copper aluminum phosphide Cu$_{5}$AlP (P4/mmm, #123), neutral Cu vacancy defect (Vac$_\text{Cu}$) (12-fold site), 28 atoms per supercell, pure elements as reference / r2SCAN+D3(BJ)-ATM / energy of formation 0.8 eV
intermetallic Hf$_{5}$NbRu$_{6}$ (Immm, #71), neutral Ru vacancy defect (Vac$_\text{Ru}$) (next to 6 Hf and 2 Nb), 24 atoms per supercell, pure elements as reference / DFT (LDA) (remark: doubtful: it includes the strain energy of another functional's geometry) / energy of formation 2.0 eV
intermetallic Ta$_{7}$Ir (Pm$\bar{3}$, #200), neutral Ir-on-Ta antisite (Ir$_\text{Ta}$) (12-fold site), in the iridium-rich limit, using a cell of 32 atoms / hybrid DFT (HSE06) (remark: doubtful: it includes the strain energy of another functional's geometry) / energy of formation -2.9 eV
Ca3CuIn3Si2 (P31m), neutral O interstitial, 27-atom cell, from the pure elements / OFR2 (remark: doubtful: it includes the strain energy of another functional's geometry) / energy of formation -3.5 eV
Ge$_{7}$C (Imm2, #44), neutral C-on-Ge antisite (C$_\text{Ge}$) (site 2 of 7), in the carbon-rich limit, using a cell of 32 atoms / DFT (r2SCAN) / energy of formation 2.5 eV
CrCo5As (P4/mmm), neutral As vacancy, 28-atom cell, from the pure elements / DFT-PBEsol (remark: doubtful) / energy of formation 3.7 eV
ordered Hf$_{0.5}$Ti$_{0.5}$Al$_{2}$ (F$\bar{4}$3m, #216), neutral Ti-on-Hf antisite (Ti$_\text{Hf}$), 48 atoms per supercell, pure elements as reference / OFR2 (remark: doubtful: it includes the strain energy of another functional's geometry) / energy of formation 0.4 eV
intermetallic V$_{6}$MoAl (Pm$\bar{3}$, #200), neutral Mo vacancy defect (Va$_\text{Mo}$), 32 atoms per supercell, pure elements as reference / DFT-PBEsol / energy of formation 3.1 eV
In3Al2AsSb4 (C2), neutral Sb vacancy (next to 2 Al and 2 In), 30-atom cell, from the pure elements / PET-OMAD-S (machine-learned potential) / energy of formation 2.6 eV
B8N3P4As (Pmm2), neutral B-on-As antisite, 64-atom cell, from the pure elements / r2SCAN+SOC / energy of formation 0.2 eV
intermetallic Ti$_{2}$ZnAl$_{3}$ (P6$_{3}$/mmc, #194), neutral Zn-on-Ti antisite (Zn$_\text{Ti}$), 36 atoms per supercell, pure elements as reference / DFT (r2SCAN) / energy of formation 1.7 eV
intermetallic BaPt$_{2}$Al$_{2}$ (P4/nmm, #129), neutral Ba vacancy defect (Vac$_\text{Ba}$), 30 atoms per supercell, pure elements as reference / hybrid DFT (HSE06) (remark: doubtful: it includes the strain energy of another functional's geometry) / energy of formation 3.0 eV
CrAsTe (P2$_{1}$3, #198), neutral Te-on-As antisite (Te$_\text{As}$), 24 atoms per supercell, pure elements as reference / DFT-PBEsol / energy of formation 0.3 eV
PtSTe (P2$_{1}$/m, #11), neutral S-on-Pt antisite (S$_\text{Pt}$), 24 atoms per supercell, pure elements as reference / rev-vdW-DF2 (remark: doubtful: it includes the strain energy of another functional's geometry) / energy of formation 1.5 eV
intermetallic RhPtCu$_{2}$ (P4/mmm, #123), neutral Cu vacancy defect (Vac$_\text{Cu}$), 32 atoms per supercell, pure elements as reference / DFT-PBEsol / energy of formation 1.7 eV
titanium tantalum niobium carbide Ti$_{4}$Ta$_{3}$NbC$_{8}$ (P$\bar{1}$, #2), neutral Nb-on-Ta antisite (Nb$_\text{Ta}$) (site 1 of 2), 32 atoms per supercell, pure elements as reference / DFT-PBEsol / energy of formation 0.2 eV